PET-OMAD-S (machine-learned potential) run on zincblende MgSe, +3% biaxial strain in the (110) plane, other dimensions held finished: strain energy per atom = 14.04 meV atom⁻¹, mean in-plane stress (negative in compression) = 2.718 GPa
SevenNet-0 (machine-learned potential) run on corundum-type V2O3 (R-3c, no. 167), +2.4% uniaxial strain along [0001], other dimensions held finished: strain energy per atom = 4.427 meV atom⁻¹, stress along the uniaxial loading direction (positive for tension) = 5.565 GPa
SevenNet-0 (machine-learned potential) run on NaLaVO4 (P4/nmm, no. 129), -2.25% uniaxial strain along [001] (remark: not the ground state) finished: strain energy per atom = 1.360 meV atom⁻¹, stress along the uniaxial loading direction (positive for tension) = -1.396 GPa
rMS-RPBEl run on Cs2La2SSe3 (P3m1), +1.5% biaxial strain in the (0001) plane finished: strain energy per atom = 3.151 meV atom⁻¹, mean in-plane stress (negative in compression) = 0.963 GPa
PBEsol run on Mg3BN3 (P63/mmc), +1.6% biaxial strain in the (10-10) plane finished: strain energy per atom = 3.503 meV atom⁻¹, mean in-plane stress (negative in compression) = 2.802 GPa
PET-OMat-S (machine-learned potential) run on CdSiPBi (I212121), +1.2% uniaxial strain along [010] finished: strain energy per atom = 0.482 meV atom⁻¹, stress along the uniaxial loading direction (positive for tension) = 0.483 GPa
r2SCAN run on NaGaAs (C2/m, no. 12), +1.12% shear strain between [001] and [010] finished: strain energy per atom = 0.124 meV atom⁻¹, stress in shear = 0.153 GPa
PBEsol run on MgCd2S2Se (I-4m2, no. 119), +2.4% biaxial strain in the (001) plane, other dimensions held finished: strain energy per atom = 9.738 meV atom⁻¹, mean in-plane stress (negative in compression) = 2.670 GPa
PET-OMat-S+D3(BJ) (machine-learned potential) run on Li2ClI (I-42d), -1.5% biaxial strain in the (001) plane finished: strain energy per atom = 0.833 meV atom⁻¹, mean in-plane stress (negative in compression) = -0.373 GPa
PET-OMAD-S (machine-learned potential) run on Cs3KLi2P2 (Pm, no. 6), +1.12% shear strain between [001] and [010] finished: strain energy per atom = 0.114 meV atom⁻¹, stress in shear = 0.095 GPa
PET-OMAD-S (machine-learned potential) run on Mg3Zn2O5 (R-3m, no. 166), +1.6% biaxial strain in the (0001) plane finished: strain energy per atom = 5.393 meV atom⁻¹, mean in-plane stress (negative in compression) = 5.435 GPa
PET-OMAD-S (machine-learned potential) run on B2NP (Pmc2_1, no. 26), -1.2% biaxial strain in the (100) plane finished: strain energy per atom = 4.918 meV atom⁻¹, mean in-plane stress (negative in compression) = -8.002 GPa
PET-MAD-S 1.6 (machine-learned potential) run on Mg3ZnO4 (Pm-3m, no. 221), -1% biaxial strain in the (001) plane finished: strain energy per atom = 1.915 meV atom⁻¹, mean in-plane stress (negative in compression) = -3.368 GPa
PET-OMAD-S (machine-learned potential) run on 3R-AgAlO2, +2.4% biaxial strain in the (10-10) plane, other dimensions held finished: strain energy per atom = 16.48 meV atom⁻¹, mean in-plane stress (negative in compression) = 9.340 GPa
PET-MAD-S 1.6 (machine-learned potential) run on Pt3Ag2Cu (P-3m1, no. 164), +1% uniaxial strain along [11-20] finished: strain energy per atom = 0.978 meV atom⁻¹, stress along the uniaxial loading direction (positive for tension) = 1.965 GPa
PET-OMAD-S (machine-learned potential) run on Al2PSb (P3m1), +3% biaxial strain in the (0001) plane, other dimensions held finished: strain energy per atom = 19.12 meV atom⁻¹, mean in-plane stress (negative in compression) = 3.955 GPa
PET-OMat-S+D3(BJ) (machine-learned potential) run on InGa3Te2Se2 (R3m, no. 160), +1% biaxial strain in the (0001) plane, other dimensions held finished: strain energy per atom = 1.547 meV atom⁻¹, mean in-plane stress (negative in compression) = 0.863 GPa
r2SCAN+D3(BJ)-ATM run on chalcostibite CuSbS2 (Pnma, no. 62), -1.6% biaxial strain in the (001) plane finished: strain energy per atom = 3.761 meV atom⁻¹, mean in-plane stress (negative in compression) = -1.864 GPa
r2SCAN+D3(BJ) run on HfSSe (P3m1, no. 156), -4.5% biaxial strain in the (0001) plane, other dimensions held finished: strain energy per atom = 56.24 meV atom⁻¹, mean in-plane stress (negative in compression) = -9.157 GPa
r2SCAN+rVV10 run on MgZnPbSnS4 (P2/m), -1.2% uniaxial strain along [010] finished: strain energy per atom = 0.687 meV atom⁻¹, stress along the uniaxial loading direction (positive for tension) = -0.877 GPa
PET-OMAD-S (machine-learned potential) run on Pb2SSe (C2/m, no. 12), -3% biaxial strain in the (001) plane finished: strain energy per atom = 12.38 meV atom⁻¹, mean in-plane stress (negative in compression) = -2.512 GPa
Stillinger-Weber (force field) run on CdZn2HgSeTe3 (Cm), +2% biaxial strain in the (001) plane, other dimensions held finished: strain energy per atom = 8.269 meV atom⁻¹, mean in-plane stress (negative in compression) = 2.178 GPa
WC run on BaCO3 (R3m, no. 160), +1% biaxial strain in the (0001) plane finished: strain energy per atom = 0.883 meV atom⁻¹, mean in-plane stress (negative in compression) = 0.957 GPa
r2SCAN run on post-perovskite CaSnO3, +2% uniaxial strain along [100], other dimensions held finished: strain energy per atom = 5.328 meV atom⁻¹, stress along the uniaxial loading direction (positive for tension) = 6.874 GPa